First-principles data

r²SCAN+rVV10 predicts that HfSiAs (P4/nmm) has a rigidity modulus of 89 GPa and an elastic modulus of 219 GPa. r2SCAN predicts that GePrSi(015) (Imma, No. 74) has an electron work function of 3.66 eV.